Computed values

compound & space group & method & formation energy [eV atom⁻¹] \\
\hline
TiMoCoAl & Pmmm & WC & -0.27 \\